Calculated properties

At the r2SCAN level, MnFe₃ (No. 221) (remark: doubtful) shows an average volume per atom of 10.0 Å3/atom.

At the LDA level, Ta4ZnC2S (P-6m2) shows an average volume per atom of 13.3 Å3/atom.

At the r2SCAN level, ordered Ba₀.₅Sr₀.₅PtGe₃ (No. 38) (-1% uniaxial strain parallel to [001]) shows an average volume per atom of 21.1 Å3/atom.

According to r2SCAN-L, Y₂OH₄ (No. 166) has an average volume per atom of 9.7 Å3/atom.

At the MEAM (force field) level, Cr₂Co (No. 227) (-0.5% isotropic strain within the (111) plane) shows an average volume per atom of 12.7 Å3/atom.

According to PET-OMat-S (machine-learned potential), Mg3VO4 (P2/c) has an average volume per atom of 10.0 Å3/atom.

At the PBEsol level, IrRh (No. 141) shows an average volume per atom of 13.7 Å3/atom.

At the MACE-MPA-0 (machine-learned potential) level, CsRbHOCl (No. 1) (-0.75% isotropic strain within the (001) plane) shows an average volume per atom of 28.5 Å3/atom.

At the PBEsol level, KAlS3 (Cmc21) shows an average volume per atom of 23.0 Å3/atom.

According to LDA, ordered Mg₀.₄Zn₀.₆S₀.₂Te₀.₈ (No. 160) has an average volume per atom of 28.0 Å3/atom.

At the PBEsol level, Ba₂MnZn₂As₂O₂ (No. 139) (+1% isotropic strain within the (001) plane) shows an average volume per atom of 18.6 Å3/atom.

At the vdW-DF level, MgTiPdIn (No. 99) shows an average volume per atom of 19.4 Å3/atom.